DFT results

The neutral point defect $\mathrm{V_{Cs}}$ in CsCl$_2$ in P$\bar{1}$ (cell size N$_{atoms}$ = 30) was studied in r2SCAN, where its total magnetic moment per cell equals 1 Bohr magnetons and its maximum local spin moment equals 0.296 Bohr magnetons.
O substituting for F in RbAgPtF6 in P312 (16.7% O) was studied in r2SCAN+D3(BJ)-ATM, where its total magnetic moment per cell equals 1 Bohr magnetons and its maximum local spin moment equals 0.444 Bohr magnetons.
Within rVV10, the neutral point defect $\mathrm{V_{Al}}$ in TiAl$_2$Cl$_8$ in C2/c (cell size N$_{atoms}$ = 44) is found to have a total magnetic moment per cell of 5 Bohr magnetons and a maximum local spin moment of 1.442 Bohr magnetons.
The point defect $\mathrm{Pb_{Al}}$ in rhombohedral perovskite LAO (doped with 7.14% lead) was studied in vdW-DF-cx, where its total magnetic moment per cell equals 1 Bohr magnetons and its maximum local spin moment equals 0.275 Bohr magnetons.
Within HSE06, the point defect $\mathrm{Sb_{S}}$ (site 1 of 2) in UScS$_3$ in Cmcm (doped with 5.56% antimony) is found to have a total magnetic moment per cell of 16.49 Bohr magnetons and a maximum local spin moment of 2.372 Bohr magnetons.
Within PBEsol, Cl substituting for F in MgTl2MnF6 in Fm-3m (1 in 18) is found to have a total magnetic moment per cell of 15 Bohr magnetons and a maximum local spin moment of 4.366 Bohr magnetons.
A neutral S vacancy in CsFeS2O8 in P-3 (36-atom cell) was studied in PBEsol (remark: not the ground state; doubtful: two programs disagree under PBEsol), where its total magnetic moment per cell equals 15 Bohr magnetons.
The point defect $\mathrm{Ca_{Mo}}$ in wolframite-type nickel molybdate (doped with 12.5% calcium) was studied in PBEsol+SOC (remark: not the ground state), where its total magnetic moment per cell equals 11.98 Bohr magnetons, its maximum local spin moment equals 1.442 Bohr magnetons and its largest single-atom μ$_{orb}$ (magnitude) equals 0.137 Bohr magnetons.
Within PBEsol+SOC, the point defect $\mathrm{Mo_{Zr}}$ (8-fold site) in Zr$_3$GeO$_8$ in I$\bar{4}$2m (1 in every 6 substituted) is found to have a total magnetic moment per cell of 1.995 Bohr magnetons, a maximum local spin moment of 1.602 Bohr magnetons and a largest single-atom μ$_{orb}$ (magnitude) of 0.090 Bohr magnetons.
Within r2SCAN+rVV10, Br substituting for S (site 6 of 10) in ZrTi2Sn2S10 in P3m1 (1 in 30) (remark: doubtful) is found to have a total magnetic moment per cell of 0.387 Bohr magnetons and a maximum local spin moment of 0.044 Bohr magnetons.
The point defect $\mathrm{Ta_{Mo}}$ in H$_2$MoO$_3$Cl$_2$ in Pmn2$_1$ (1 in every 4 substituted) was studied in PBEsol+SOC, where its total magnetic moment per cell equals 1.002 Bohr magnetons, its maximum local spin moment equals 0.517 Bohr magnetons and its largest single-atom μ$_{orb}$ (magnitude) equals 0.006 Bohr magnetons.
The point defect $\mathrm{Li_{Zn}}$ (site 3 of 3) in MgZn$_3$S$_3$Te in Pm (doped with 16.7% lithium) was studied in mBEEF (remark: doubtful: the k-mesh, or the interpolation on it, may be too coarse), where its total magnetic moment per cell equals 0.500 Bohr magnetons and its maximum local spin moment equals 0.132 Bohr magnetons.
In substituting for Mg in Mg2PN3 in Cmc21 (1 in 16) was studied in PBEsol (remark: doubtful: the moment doesn't fit the electron count, so bands are partly filled on this k-mesh), where its total magnetic moment per cell equals 0.889 Bohr magnetons and its maximum local spin moment equals 0.146 Bohr magnetons.
The point defect $\mathrm{Ti_{Zr}}$ in ZrTaO$_4$ in P$\bar{1}$ (1 in every 6 substituted) was studied in HSE06 (remark: doubtful), where its total magnetic moment per cell equals 0.068 Bohr magnetons.
The neutral point defect $\mathrm{F_{i}}$ in double perovskite Ca$_2$OsInO$_6$ (cell size N$_{atoms}$ = 40) was studied in PBEsol (remark: not the ground state), where its total magnetic moment per cell equals 11 Bohr magnetons and its maximum local spin moment equals 1.404 Bohr magnetons.
Within r2SCAN+rVV10, Zn substituting for Ga in Na3GaF6 in R-3 (1 in 4) is found to have a total magnetic moment per cell of 1 Bohr magnetons and a maximum local spin moment of 0.285 Bohr magnetons.